Computed values

r²SCAN predicts that FeRu₃Cu₂Al₆ (#107) has a density of states within about 0.4 eV of the Fermi level of 0.476 states/eV per atom, a highest zone-centre vibration of the computed cell of 395.9 cm⁻¹ and an energy of mixing from Fe2CuAl3 and Ru2CuAl3 in the P4/mmm structure of 10.72 meV/atom.
r²SCAN gives MnFe3 (Pm-3m) (remark: doubtful) a bulk modulus of 316 GPa.
HSE06 predicts that Cd₂ScPd₂ (#12) has a lowest optical phonon at the zone centre (negative if imaginary) of 66.25 cm⁻¹.
PBEsol predicts that Mg₂Zn₃CdO₆ (#1) (remark: doubtful) has a static permittivity of 9.
r2SCAN+D3(BJ) predicts that Al₄SeS₃ (#8) has a hole mass (harmonic mean over directions) of 0.622 m_e.
r²SCAN gives Mg2C (Fm-3m) (+0.75% biaxial strain in the (110) plane) a density of 2.496 g/cm³, a mean distance to the nearest neighbour of 2.348 Å, a shortest distance from Mg to its first shell of neighbours of 2.348 Å, a longest distance from Mg to its first shell of neighbours of 2.366 Å and a strain normal to the (110) plane of -0.301 %. Experiment gives unstrained Mg2C (cubic, Fm-3m) a density of 2.503 g/cm³.
PBEsol predicts that Zn₃CdSSeTe₂ (#8) has a volume of 26 Å³/atom.
MACE-MPA-0 (machine-learned potential) predicts that Hg₇Se₆Te (#160) (lattice parameters set to Cd₇Se₆Te values) has a lowest optical phonon at the zone centre (negative if imaginary) of 13.50 cm⁻¹.
PBEsol predicts that Mg4ZnS4Se (R3m) has a volume of 23 Å³/atom.
HSE06 predicts that Pb₃HgSTe₃ (#160) has a volume of 31 Å³/atom.
PBEsol gives LiMgAuSe₂ (#49) a bulk modulus of 30 GPa.
MACE-MPA-0 (machine-learned potential) gives HfRuCoZn (#216) a bulk modulus of 179 GPa.
PET-OMat-S (machine-learned potential) gives CdZn₃Se₃Te (#25) (uniaxially strained by +2.4% along [010], zero transverse strain) (remark: without LO-TO splitting) a top optical phonon of 204 cm-1.
r²SCAN gives Hf₂NbGa (#123) a density of states within about 0.2 eV of the Fermi level of 0.932 states/eV per atom, a mean Fermi velocity of 3.876 10⁵ m/s, a Drude plasma energy (mean over directions) of 4.802 eV, a Drude plasma energy (in the basal plane) of 5.413 eV, a resistivity times mean free path, ρλ (mean over directions) of 9.410 10⁻¹⁶ Ω m² and a resistivity times mean free path, ρλ (in the basal plane) of 7.559 10⁻¹⁶ Ω m².
PBEsol predicts that Au2HPS4 (P1) (+1% biaxial strain in the (001) plane) (remark: without LO-TO splitting) has a top optical phonon of 2470 cm-1.
r²SCAN predicts that RbPtO₆I (#149) (+1.6% isotropic strain within the (11-20) plane) has an energy relative to the unstrained cell of 2.500 meV/atom and a mean in-plane stress, positive in tension of 1.491 GPa.
PBEsol predicts that Zn₃Al (#166) has a lowest optical phonon at the zone centre (negative if imaginary) of 73.28 cm⁻¹, a resistivity from phonons at 300 K (in the basal plane) of 5.083 μΩ cm, a resistivity from phonons at 300 K (along c) of 5.734 μΩ cm, an electron-phonon coupling constant λ of 0.458 and an electrons' mean free path at 300 K of 13.82 nm.
r²SCAN predicts that KLi2SbSe3S (Cm) has a mean electronic relative permittivity of 4.668 and a long-wavelength refractive index (mean over directions) of 2.160.
r²SCAN gives CdHgS₂ (#115) (2/2 SL) a volume of 26 Å³/atom.
HSE06+D3(BJ) gives TiF₂Cl₂ (#13) (at a pressure of 4.5 GPa) (remark: without LO-TO splitting) a top optical phonon of 611 cm-1.
r²SCAN predicts that InAlN2 (P3m1) (-1% biaxial strain in the (11-20) plane) has an energy relative to the unstrained cell of 2.843 meV/atom and a mean in-plane stress, positive in tension of -3.327 GPa.
optB88-vdW predicts that ZrTiPbS2 (Cmcm) has a density of states within about 0.2 eV of the Fermi level of 0.679 states/eV per atom.
HISS gives AlB2-type chromium diboride (#191) a net moment of 0.8 μB/atom.
PBEsol predicts that LaNi₃Cu₂ (#191) ((0001)-plane biaxial strain: +2.4%, cell clamped out of plane) has a lowest optical phonon at the zone centre (negative if imaginary) of 51.35 cm⁻¹.